Calculated properties

crystal & symmetry & method & remark & energy of mixing from NbO2 and WO2 in the I41/amd structure [meV/atom] \\
\hline
orthorhombic Nb₃WO₈ & C222 & revPBE & doubtful: the cell and its end members may not have kept one structure & -12.93 \\